Calculated properties

| Formula | Symmetry | System | Functional | Remark | Result |
|---|---|---|---|---|---|
| Sc4BaSi3 | No. 123 | neutral interstitial Si (Si_i), periodic cell with 32 atoms | DFT-r2SCAN | - | density of states within about 0.4 eV of the Fermi energy 0.549 states/eV per atom |
| TaZrCN(11-20) surface | No. 160 | film thickness 4.8 Å | MS2 | doubtful: it includes the strain energy of another functional's geometry | surface energy σ 3.18 J/m^2 |